First-principles data

Crystal, Symmetry, System, Functional, Remark, Result
CaThV2O8, I-4, "temperature: 300, mass of: Ca, mass: 232.0", "Boltzmann equation in r2SCAN+U, with Ca's mass set to 232", -, "r2SCAN+U Boltzmann-transport lattice thermal conductivity κ_lat at 300 K, averaged over x, y and z, with the mass of one element artificially changed 3.63 W/(m·K); phonon thermal conductivity κph in the best heat-conducting direction at 300 K with the mass of one atomic species altered (Boltzmann transport, r2SCAN with a Hubbard U correction) 3.94 W/(m·K); minimum over directions of the lattice thermal conductivity κl at 300 K from r2SCAN+U Boltzmann transport with mass substitution on one element 3.02 W/(m·K); lattice thermal conductivity anisotropy ratio κ_max/κ_min at 300 K (BTE, r2SCAN+U, one element's mass changed) 1.30; isotopically pure κ_lat at 300 K (orientational average, phonon BTE, r²SCAN+U, mass substitution on one element) 3.65 W/(m·K); average phonon linewidth-to-frequency ratio at 300 K from the r2SCAN+U Boltzmann transport equation with the mass of one element modified 2.12 %"
MgNiO2, P4/mmm, "temperature: 300, mass of: Ni, mass: 24.3", "Boltzmann equation in r2SCAN+U, with Ni's mass set to 24.3", without scattering by spins, "r2SCAN+U Boltzmann-transport lattice thermal conductivity κ_lat at 300 K, averaged over x, y and z, with the mass of one element artificially changed 71.74 W/(m·K); phonon thermal conductivity κph in the best heat-conducting direction at 300 K with the mass of one atomic species altered (Boltzmann transport, r2SCAN with a Hubbard U correction) 73.64 W/(m·K); minimum over directions of the lattice thermal conductivity κl at 300 K from r2SCAN+U Boltzmann transport with mass substitution on one element 67.94 W/(m·K); lattice thermal conductivity anisotropy ratio κ_max/κ_min at 300 K (BTE, r2SCAN+U, one element's mass changed) 1.08; isotopically pure κ_lat at 300 K (orientational average, phonon BTE, r²SCAN+U, mass substitution on one element) 80.91 W/(m·K); κL along a at 300 K (r2SCAN+U BTE, one element's mass changed) 73.64 W/(m·K)"
O8TlV3, "P2_1/m, No. 11", "temperature: 300, mass of: Tl, mass: 132.9", "Boltzmann equation in r2SCAN+U, with Tl's mass set to 132.9", -, "r2SCAN+U Boltzmann-transport lattice thermal conductivity κ_lat at 300 K, averaged over x, y and z, with the mass of one element artificially changed 1.10 W/(m·K); phonon thermal conductivity κph in the best heat-conducting direction at 300 K with the mass of one atomic species altered (Boltzmann transport, r2SCAN with a Hubbard U correction) 1.43 W/(m·K); minimum over directions of the lattice thermal conductivity κl at 300 K from r2SCAN+U Boltzmann transport with mass substitution on one element 0.49 W/(m·K); lattice thermal conductivity anisotropy ratio κ_max/κ_min at 300 K (BTE, r2SCAN+U, one element's mass changed) 2.94; isotopically pure κ_lat at 300 K (orientational average, phonon BTE, r²SCAN+U, mass substitution on one element) 1.10 W/(m·K); average phonon linewidth-to-frequency ratio at 300 K from the r2SCAN+U Boltzmann transport equation with the mass of one element modified 3.73 %"
HgNiO2, "R-3m, No. 166", "temperature: 300, mass of: Hg, mass: 23.0", "Boltzmann equation in r2SCAN+U, with Hg's mass set to 23", without scattering by spins, "r2SCAN+U Boltzmann-transport lattice thermal conductivity κ_lat at 300 K, averaged over x, y and z, with the mass of one element artificially changed 24.09 W/(m·K); phonon thermal conductivity κph in the best heat-conducting direction at 300 K with the mass of one atomic species altered (Boltzmann transport, r2SCAN with a Hubbard U correction) 28.31 W/(m·K); minimum over directions of the lattice thermal conductivity κl at 300 K from r2SCAN+U Boltzmann transport with mass substitution on one element 21.98 W/(m·K); lattice thermal conductivity anisotropy ratio κ_max/κ_min at 300 K (BTE, r2SCAN+U, one element's mass changed) 1.29; isotopically pure κ_lat at 300 K (orientational average, phonon BTE, r²SCAN+U, mass substitution on one element) 24.53 W/(m·K); κL along a at 300 K (r2SCAN+U BTE, one element's mass changed) 21.98 W/(m·K)"
Cu4Mg3MoO8, R-3m, "temperature: 300, grain: 50, mass of: Mo, mass: 24.3", "Boltzmann equation in r2SCAN+U, with Mo's mass set to 24.3", -, "r2SCAN+U Boltzmann-transport lattice thermal conductivity κ_lat at 300 K, averaged over x, y and z, with the mass of one element artificially changed 4.74 W/(m·K); phonon thermal conductivity κph in the best heat-conducting direction at 300 K with the mass of one atomic species altered (Boltzmann transport, r2SCAN with a Hubbard U correction) 6.32 W/(m·K); minimum over directions of the lattice thermal conductivity κl at 300 K from r2SCAN+U Boltzmann transport with mass substitution on one element 3.95 W/(m·K); lattice thermal conductivity anisotropy ratio κ_max/κ_min at 300 K (BTE, r2SCAN+U, one element's mass changed) 1.60; isotopically pure κ_lat at 300 K (orientational average, phonon BTE, r²SCAN+U, mass substitution on one element) 4.81 W/(m·K); average phonon linewidth-to-frequency ratio at 300 K from the r2SCAN+U Boltzmann transport equation with the mass of one element modified 5.98 %"
BeCuO2, "P4_2/mmc, No. 131", "temperature: 300, mass of: Be, mass: 27.0", "Boltzmann equation in r2SCAN+U, with Be's mass set to 27", without scattering by spins, "r2SCAN+U Boltzmann-transport lattice thermal conductivity κ_lat at 300 K, averaged over x, y and z, with the mass of one element artificially changed 59.11 W/(m·K); phonon thermal conductivity κph in the best heat-conducting direction at 300 K with the mass of one atomic species altered (Boltzmann transport, r2SCAN with a Hubbard U correction) 69.01 W/(m·K); minimum over directions of the lattice thermal conductivity κl at 300 K from r2SCAN+U Boltzmann transport with mass substitution on one element 39.32 W/(m·K); lattice thermal conductivity anisotropy ratio κ_max/κ_min at 300 K (BTE, r2SCAN+U, one element's mass changed) 1.76; isotopically pure κ_lat at 300 K (orientational average, phonon BTE, r²SCAN+U, mass substitution on one element) 61.38 W/(m·K); κL along a at 300 K (r2SCAN+U BTE, one element's mass changed) 69.01 W/(m·K)"
ClLi2O2V, "C2/m, No. 12", "temperature: 300, mass of: Cl, mass: 19.0", "Boltzmann equation in r2SCAN+U, with Cl's mass set to 19", without scattering by spins, "r2SCAN+U Boltzmann-transport lattice thermal conductivity κ_lat at 300 K, averaged over x, y and z, with the mass of one element artificially changed 4.00 W/(m·K); phonon thermal conductivity κph in the best heat-conducting direction at 300 K with the mass of one atomic species altered (Boltzmann transport, r2SCAN with a Hubbard U correction) 4.79 W/(m·K); minimum over directions of the lattice thermal conductivity κl at 300 K from r2SCAN+U Boltzmann transport with mass substitution on one element 2.65 W/(m·K); lattice thermal conductivity anisotropy ratio κ_max/κ_min at 300 K (BTE, r2SCAN+U, one element's mass changed) 1.81; isotopically pure κ_lat at 300 K (orientational average, phonon BTE, r²SCAN+U, mass substitution on one element) 4.03 W/(m·K); κL along a at 300 K (r2SCAN+U BTE, one element's mass changed) 4.57 W/(m·K)"
MoO4W, "Cmmm, No. 65", "temperature: 300, mass of: Mo, mass: 45.0", "Boltzmann equation in r2SCAN+U, with Mo's mass set to 45", without scattering by spins, "r2SCAN+U Boltzmann-transport lattice thermal conductivity κ_lat at 300 K, averaged over x, y and z, with the mass of one element artificially changed 39.52 W/(m·K); phonon thermal conductivity κph in the best heat-conducting direction at 300 K with the mass of one atomic species altered (Boltzmann transport, r2SCAN with a Hubbard U correction) 64.84 W/(m·K); minimum over directions of the lattice thermal conductivity κl at 300 K from r2SCAN+U Boltzmann transport with mass substitution on one element 25.37 W/(m·K); lattice thermal conductivity anisotropy ratio κ_max/κ_min at 300 K (BTE, r2SCAN+U, one element's mass changed) 2.56; isotopically pure κ_lat at 300 K (orientational average, phonon BTE, r²SCAN+U, mass substitution on one element) 40.28 W/(m·K); κL along a at 300 K (r2SCAN+U BTE, one element's mass changed) 25.37 W/(m·K)"
Ag2As3BiNi2O12, "I4_1/acd, No. 142", "temperature: 300, mass of: As, mass: 50.9", "Boltzmann equation in r2SCAN+U, with As's mass set to 50.9", without scattering by spins, "r2SCAN+U Boltzmann-transport lattice thermal conductivity κ_lat at 300 K, averaged over x, y and z, with the mass of one element artificially changed 1.72 W/(m·K); phonon thermal conductivity κph in the best heat-conducting direction at 300 K with the mass of one atomic species altered (Boltzmann transport, r2SCAN with a Hubbard U correction) 1.73 W/(m·K); minimum over directions of the lattice thermal conductivity κl at 300 K from r2SCAN+U Boltzmann transport with mass substitution on one element 1.70 W/(m·K); lattice thermal conductivity anisotropy ratio κ_max/κ_min at 300 K (BTE, r2SCAN+U, one element's mass changed) 1.02; isotopically pure κ_lat at 300 K (orientational average, phonon BTE, r²SCAN+U, mass substitution on one element) 1.72 W/(m·K); κL along a at 300 K (r2SCAN+U BTE, one element's mass changed) 1.73 W/(m·K)"
Mn4O15Sr7, "P2_1/c, No. 14", "temperature: 300, mass of: Sr, mass: 137.3", "Boltzmann equation in r2SCAN+U, with Sr's mass set to 137.3", without scattering by spins, "r2SCAN+U Boltzmann-transport lattice thermal conductivity κ_lat at 300 K, averaged over x, y and z, with the mass of one element artificially changed 1.42 W/(m·K); phonon thermal conductivity κph in the best heat-conducting direction at 300 K with the mass of one atomic species altered (Boltzmann transport, r2SCAN with a Hubbard U correction) 1.54 W/(m·K); minimum over directions of the lattice thermal conductivity κl at 300 K from r2SCAN+U Boltzmann transport with mass substitution on one element 1.27 W/(m·K); lattice thermal conductivity anisotropy ratio κ_max/κ_min at 300 K (BTE, r2SCAN+U, one element's mass changed) 1.21; isotopically pure κ_lat at 300 K (orientational average, phonon BTE, r²SCAN+U, mass substitution on one element) 1.43 W/(m·K); κL along a at 300 K (r2SCAN+U BTE, one element's mass changed) 1.27 W/(m·K)"
Fe2NaO8Rh3, "P4_332, No. 212", "temperature: 300, grain: 50, mass of: Na, mass: 6.9", "Boltzmann equation in r2SCAN+U, with Na's mass set to 6.9", without scattering by spins, "r2SCAN+U Boltzmann-transport lattice thermal conductivity κ_lat at 300 K, averaged over x, y and z, with the mass of one element artificially changed 31.92 W/(m·K); phonon thermal conductivity κph in the best heat-conducting direction at 300 K with the mass of one atomic species altered (Boltzmann transport, r2SCAN with a Hubbard U correction) 31.92 W/(m·K); minimum over directions of the lattice thermal conductivity κl at 300 K from r2SCAN+U Boltzmann transport with mass substitution on one element 31.92 W/(m·K); lattice thermal conductivity anisotropy ratio κ_max/κ_min at 300 K (BTE, r2SCAN+U, one element's mass changed) 1.00; isotopically pure κ_lat at 300 K (orientational average, phonon BTE, r²SCAN+U, mass substitution on one element) 31.97 W/(m·K); κL along a at 300 K (r2SCAN+U BTE, one element's mass changed) 31.92 W/(m·K)"
BMoO3, "R-3c, No. 167", "temperature: 300, mass of: Mo, mass: 45.0", "Boltzmann equation in r2SCAN+U, with Mo's mass set to 45", without scattering by spins, "r2SCAN+U Boltzmann-transport lattice thermal conductivity κ_lat at 300 K, averaged over x, y and z, with the mass of one element artificially changed 43.51 W/(m·K); phonon thermal conductivity κph in the best heat-conducting direction at 300 K with the mass of one atomic species altered (Boltzmann transport, r2SCAN with a Hubbard U correction) 44.46 W/(m·K); minimum over directions of the lattice thermal conductivity κl at 300 K from r2SCAN+U Boltzmann transport with mass substitution on one element 41.60 W/(m·K); lattice thermal conductivity anisotropy ratio κ_max/κ_min at 300 K (BTE, r2SCAN+U, one element's mass changed) 1.07; isotopically pure κ_lat at 300 K (orientational average, phonon BTE, r²SCAN+U, mass substitution on one element) 45.19 W/(m·K); κL along a at 300 K (r2SCAN+U BTE, one element's mass changed) 44.46 W/(m·K)"
HfO8V3, "Pc, No. 7", "temperature: 300, mass of: Hf, mass: 50.9", "Boltzmann equation in r2SCAN+U, with Hf's mass set to 50.9", without scattering by spins, "r2SCAN+U Boltzmann-transport lattice thermal conductivity κ_lat at 300 K, averaged over x, y and z, with the mass of one element artificially changed 3.42 W/(m·K); phonon thermal conductivity κph in the best heat-conducting direction at 300 K with the mass of one atomic species altered (Boltzmann transport, r2SCAN with a Hubbard U correction) 4.12 W/(m·K); minimum over directions of the lattice thermal conductivity κl at 300 K from r2SCAN+U Boltzmann transport with mass substitution on one element 3.05 W/(m·K); lattice thermal conductivity anisotropy ratio κ_max/κ_min at 300 K (BTE, r2SCAN+U, one element's mass changed) 1.35; isotopically pure κ_lat at 300 K (orientational average, phonon BTE, r²SCAN+U, mass substitution on one element) 3.42 W/(m·K); κL along a at 300 K (r2SCAN+U BTE, one element's mass changed) 3.94 W/(m·K)"
double perovskite Ba2MnO6W, -, "temperature: 300, mass of: O, mass: 8.0", "Boltzmann equation in r2SCAN+U, with O's mass set to 8", without scattering by spins, "r2SCAN+U Boltzmann-transport lattice thermal conductivity κ_lat at 300 K, averaged over x, y and z, with the mass of one element artificially changed 4.72 W/(m·K); phonon thermal conductivity κph in the best heat-conducting direction at 300 K with the mass of one atomic species altered (Boltzmann transport, r2SCAN with a Hubbard U correction) 4.72 W/(m·K); minimum over directions of the lattice thermal conductivity κl at 300 K from r2SCAN+U Boltzmann transport with mass substitution on one element 4.72 W/(m·K); lattice thermal conductivity anisotropy ratio κ_max/κ_min at 300 K (BTE, r2SCAN+U, one element's mass changed) 1.00; isotopically pure κ_lat at 300 K (orientational average, phonon BTE, r²SCAN+U, mass substitution on one element) 4.74 W/(m·K); κL along a at 300 K (r2SCAN+U BTE, one element's mass changed) 4.72 W/(m·K)"
MoO3Sm, "Pnma, No. 62", "temperature: 300, mass of: Sm, mass: 247.0", "Boltzmann equation in r2SCAN+U, with Sm's mass set to 247", without scattering by spins, "r2SCAN+U Boltzmann-transport lattice thermal conductivity κ_lat at 300 K, averaged over x, y and z, with the mass of one element artificially changed 3.72 W/(m·K); phonon thermal conductivity κph in the best heat-conducting direction at 300 K with the mass of one atomic species altered (Boltzmann transport, r2SCAN with a Hubbard U correction) 4.43 W/(m·K); minimum over directions of the lattice thermal conductivity κl at 300 K from r2SCAN+U Boltzmann transport with mass substitution on one element 3.21 W/(m·K); lattice thermal conductivity anisotropy ratio κ_max/κ_min at 300 K (BTE, r2SCAN+U, one element's mass changed) 1.38; isotopically pure κ_lat at 300 K (orientational average, phonon BTE, r²SCAN+U, mass substitution on one element) 3.80 W/(m·K); κL along a at 300 K (r2SCAN+U BTE, one element's mass changed) 3.21 W/(m·K)"
F6Fe2V, "P4_2/mnm, No. 136", "temperature: 300, grain: 50, mass of: V, mass: 184.0", "Boltzmann equation in r2SCAN+U, with V's mass set to 184", without scattering by spins, "r2SCAN+U Boltzmann-transport lattice thermal conductivity κ_lat at 300 K, averaged over x, y and z, with the mass of one element artificially changed 6.67 W/(m·K); phonon thermal conductivity κph in the best heat-conducting direction at 300 K with the mass of one atomic species altered (Boltzmann transport, r2SCAN with a Hubbard U correction) 7.14 W/(m·K); minimum over directions of the lattice thermal conductivity κl at 300 K from r2SCAN+U Boltzmann transport with mass substitution on one element 6.44 W/(m·K); lattice thermal conductivity anisotropy ratio κ_max/κ_min at 300 K (BTE, r2SCAN+U, one element's mass changed) 1.11; isotopically pure κ_lat at 300 K (orientational average, phonon BTE, r²SCAN+U, mass substitution on one element) 6.68 W/(m·K); κL along a at 300 K (r2SCAN+U BTE, one element's mass changed) 6.44 W/(m·K)"
CuNaO2, "C2/m, No. 12", "temperature: 300, mass of: Na, mass: 39.1", "Boltzmann equation in r2SCAN+U, with Na's mass set to 39.1", -, "r2SCAN+U Boltzmann-transport lattice thermal conductivity κ_lat at 300 K, averaged over x, y and z, with the mass of one element artificially changed 15.37 W/(m·K); phonon thermal conductivity κph in the best heat-conducting direction at 300 K with the mass of one atomic species altered (Boltzmann transport, r2SCAN with a Hubbard U correction) 32.12 W/(m·K); minimum over directions of the lattice thermal conductivity κl at 300 K from r2SCAN+U Boltzmann transport with mass substitution on one element 4.70 W/(m·K); lattice thermal conductivity anisotropy ratio κ_max/κ_min at 300 K (BTE, r2SCAN+U, one element's mass changed) 6.84; isotopically pure κ_lat at 300 K (orientational average, phonon BTE, r²SCAN+U, mass substitution on one element) 15.49 W/(m·K); average phonon linewidth-to-frequency ratio at 300 K from the r2SCAN+U Boltzmann transport equation with the mass of one element modified 1.90 %"
O4PtTi, "Cmmm, No. 65", "temperature: 300, mass of: Pt, mass: 47.9", "Boltzmann equation in r2SCAN+U, with Pt's mass set to 47.9", -, "r2SCAN+U Boltzmann-transport lattice thermal conductivity κ_lat at 300 K, averaged over x, y and z, with the mass of one element artificially changed 25.79 W/(m·K); phonon thermal conductivity κph in the best heat-conducting direction at 300 K with the mass of one atomic species altered (Boltzmann transport, r2SCAN with a Hubbard U correction) 42.59 W/(m·K); minimum over directions of the lattice thermal conductivity κl at 300 K from r2SCAN+U Boltzmann transport with mass substitution on one element 16.66 W/(m·K); lattice thermal conductivity anisotropy ratio κ_max/κ_min at 300 K (BTE, r2SCAN+U, one element's mass changed) 2.56; isotopically pure κ_lat at 300 K (orientational average, phonon BTE, r²SCAN+U, mass substitution on one element) 26.05 W/(m·K); average phonon linewidth-to-frequency ratio at 300 K from the r2SCAN+U Boltzmann transport equation with the mass of one element modified 1.68 %"
FeAl3O6, R3, "temperature: 300, grain: 20, mass of: Fe, mass: 27.0", "Boltzmann equation in r2SCAN+U, with Fe's mass set to 27", without scattering by spins, "r2SCAN+U Boltzmann-transport lattice thermal conductivity κ_lat at 300 K, averaged over x, y and z, with the mass of one element artificially changed 23.89 W/(m·K); phonon thermal conductivity κph in the best heat-conducting direction at 300 K with the mass of one atomic species altered (Boltzmann transport, r2SCAN with a Hubbard U correction) 23.95 W/(m·K); minimum over directions of the lattice thermal conductivity κl at 300 K from r2SCAN+U Boltzmann transport with mass substitution on one element 23.77 W/(m·K); lattice thermal conductivity anisotropy ratio κ_max/κ_min at 300 K (BTE, r2SCAN+U, one element's mass changed) 1.01; isotopically pure κ_lat at 300 K (orientational average, phonon BTE, r²SCAN+U, mass substitution on one element) 23.93 W/(m·K); κL along a at 300 K (r2SCAN+U BTE, one element's mass changed) 23.95 W/(m·K)"
CsO24RbTi4V6, "R-3, No. 148", "temperature: 300, mass of: Rb, mass: 204.4", "Boltzmann equation in r2SCAN+U, with Rb's mass set to 204.4", -, "r2SCAN+U Boltzmann-transport lattice thermal conductivity κ_lat at 300 K, averaged over x, y and z, with the mass of one element artificially changed 1.36 W/(m·K); phonon thermal conductivity κph in the best heat-conducting direction at 300 K with the mass of one atomic species altered (Boltzmann transport, r2SCAN with a Hubbard U correction) 1.44 W/(m·K); minimum over directions of the lattice thermal conductivity κl at 300 K from r2SCAN+U Boltzmann transport with mass substitution on one element 1.32 W/(m·K); lattice thermal conductivity anisotropy ratio κ_max/κ_min at 300 K (BTE, r2SCAN+U, one element's mass changed) 1.09; isotopically pure κ_lat at 300 K (orientational average, phonon BTE, r²SCAN+U, mass substitution on one element) 1.36 W/(m·K); average phonon linewidth-to-frequency ratio at 300 K from the r2SCAN+U Boltzmann transport equation with the mass of one element modified 5.54 %"
Al2NiO4, "Imma, No. 74", "temperature: 300, mass of: Al, mass: 69.7", "Boltzmann equation in r2SCAN+U, with Al's mass set to 69.7", without scattering by spins, "r2SCAN+U Boltzmann-transport lattice thermal conductivity κ_lat at 300 K, averaged over x, y and z, with the mass of one element artificially changed 37.98 W/(m·K); phonon thermal conductivity κph in the best heat-conducting direction at 300 K with the mass of one atomic species altered (Boltzmann transport, r2SCAN with a Hubbard U correction) 38.76 W/(m·K); minimum over directions of the lattice thermal conductivity κl at 300 K from r2SCAN+U Boltzmann transport with mass substitution on one element 36.63 W/(m·K); lattice thermal conductivity anisotropy ratio κ_max/κ_min at 300 K (BTE, r2SCAN+U, one element's mass changed) 1.06; isotopically pure κ_lat at 300 K (orientational average, phonon BTE, r²SCAN+U, mass substitution on one element) 38.31 W/(m·K); κL along a at 300 K (r2SCAN+U BTE, one element's mass changed) 38.76 W/(m·K)"
NiO3Ra, "P6_3/mmc, No. 194", "temperature: 300, mass of: Ra, mass: 39.0", "Boltzmann equation in r2SCAN+U, with Ra's mass set to 39", -, "r2SCAN+U Boltzmann-transport lattice thermal conductivity κ_lat at 300 K, averaged over x, y and z, with the mass of one element artificially changed 17.21 W/(m·K); phonon thermal conductivity κph in the best heat-conducting direction at 300 K with the mass of one atomic species altered (Boltzmann transport, r2SCAN with a Hubbard U correction) 39.99 W/(m·K); minimum over directions of the lattice thermal conductivity κl at 300 K from r2SCAN+U Boltzmann transport with mass substitution on one element 5.82 W/(m·K); lattice thermal conductivity anisotropy ratio κ_max/κ_min at 300 K (BTE, r2SCAN+U, one element's mass changed) 6.87; isotopically pure κ_lat at 300 K (orientational average, phonon BTE, r²SCAN+U, mass substitution on one element) 17.94 W/(m·K); average phonon linewidth-to-frequency ratio at 300 K from the r2SCAN+U Boltzmann transport equation with the mass of one element modified 1.05 %"
O6Pt2Ti, "P4_2/mnm, No. 136", "temperature: 300, mass of: Pt, mass: 47.9", "Boltzmann equation in r2SCAN+U, with Pt's mass set to 47.9", -, "r2SCAN+U Boltzmann-transport lattice thermal conductivity κ_lat at 300 K, averaged over x, y and z, with the mass of one element artificially changed 31.89 W/(m·K); phonon thermal conductivity κph in the best heat-conducting direction at 300 K with the mass of one atomic species altered (Boltzmann transport, r2SCAN with a Hubbard U correction) 37.30 W/(m·K); minimum over directions of the lattice thermal conductivity κl at 300 K from r2SCAN+U Boltzmann transport with mass substitution on one element 29.19 W/(m·K); lattice thermal conductivity anisotropy ratio κ_max/κ_min at 300 K (BTE, r2SCAN+U, one element's mass changed) 1.28; isotopically pure κ_lat at 300 K (orientational average, phonon BTE, r²SCAN+U, mass substitution on one element) 32.35 W/(m·K); average phonon linewidth-to-frequency ratio at 300 K from the r2SCAN+U Boltzmann transport equation with the mass of one element modified 0.74 %"
Cs3NiO2(O2), P-1, "temperature: 300, mass of: Ni, mass: 235.0", "Boltzmann equation in r2SCAN+U, with Ni's mass set to 235", without scattering by spins, "r2SCAN+U Boltzmann-transport lattice thermal conductivity κ_lat at 300 K, averaged over x, y and z, with the mass of one element artificially changed 1.15 W/(m·K); phonon thermal conductivity κph in the best heat-conducting direction at 300 K with the mass of one atomic species altered (Boltzmann transport, r2SCAN with a Hubbard U correction) 2.20 W/(m·K); minimum over directions of the lattice thermal conductivity κl at 300 K from r2SCAN+U Boltzmann transport with mass substitution on one element 0.62 W/(m·K); lattice thermal conductivity anisotropy ratio κ_max/κ_min at 300 K (BTE, r2SCAN+U, one element's mass changed) 3.56; isotopically pure κ_lat at 300 K (orientational average, phonon BTE, r²SCAN+U, mass substitution on one element) 1.24 W/(m·K); κL along a at 300 K (r2SCAN+U BTE, one element's mass changed) 2.20 W/(m·K)"